compound  space group  theory  main component V$_{zz}$ of the EFG tensor at Ga [×10²¹ V/m²]  η$_Q$(Ga)  magnitude of the Ga quadrupole coupling constant [MHz]  highest zero-field quadrupole resonance frequency of the Ga nuclei [MHz]
BaRhGa  P213  r2SCAN  10.8  0.00  44.5  22.3